According to r2SCAN, TaMo2CrN4 in P3m1, #156 (remark: doubtful) has a heat of formation of -0.7 eV atom⁻¹.